Simulation summary

When monoclinic Bi8K2Se13 (20-1) in C2/m, no. 12 is calculated with DFT-r2SCAN, the VBM depth below vacuum is 5.22 eV.
When triclinic STa6 in P-1, no. 2 is calculated with DFT-r2SCAN, the rigidity modulus is 80 GPa and the elastic modulus (E) is 212 GPa.
When the (102) surface of BaAg2In2 in Pnma is calculated with DFT-r2SCAN, the surface energy σ is 0.71 J/m².
When orthorhombic SiTa in Cmcm, no. 63 is calculated with DFT-r2SCAN, the bulk modulus B is 213 GPa.
When cubic F32Ge7Ru in I-43m, no. 217 is calculated with optB86b-vdW, the magnetic moment is 0.00 μB per atom.
We ran DFT-r2SCAN on Ba5P2O2 in Ima2 and found that its volume per atom is 31.2 Å³/atom.
We ran DFT-HSE06 on rhombohedral Ba4HfO6 in R-3c, no. 167 and found that its theoretical E_gap is 4.54 eV.
When a neutral oxygen vacancy in ferroelectric perovskite cadmium titanate in Pna21, no. 33 (μ_O at the O-rich limit) is calculated with DFT-r2SCAN, the energy of formation is 4.64 eV.
When NiSn(BO3)2 in P2/c is calculated with r²SCAN+U, the OER overpotential is 0.94 V, the ΔG(OH* → O*) is 2.17 eV, the OH* binding free energy ΔG_OH is 2.17 eV and the absolute difference between 1.6 eV and the free energy change of the OH-to-O step is 0.57 eV.
We ran DFT-r2SCAN on cubic Cs16F15S (211) in Fm-3m, no. 225 (remark: perhaps lowered by a distortion) and found that its surface energy σ is 0.17 J/m².
We ran r²SCAN+U on rhombohedral Ni4O8Sr (0001) in R-3m, no. 166 and found that its adsorption energy for NH3 bound to a cationic metal or metalloid centre is -1.12 eV.
When hexagonal AgErSn (20-23) in P63mc, no. 186 is calculated with r²SCAN+rVV10, the surface energy σ is 1.47 J/m².
When monoclinic Ba3IrO6 in C2/m, no. 12 is calculated with DFT-r2SCAN, the volume per atom is 16.8 Å³/atom.
When tetragonal AlGdSi in I41md, no. 109 is calculated with DFT-r2SCAN, the magnetic moment is 0.00 μB per atom.
We ran DFT-r2SCAN on monoclinic Cu2HgS3SeSi in Cm, no. 8 and found that its magnetic moment is 0.00 μB per atom.
When the (010) surface of Rb3PS4 in Pnma is calculated with r²SCAN+rVV10, the surface energy σ is 0.31 J/m².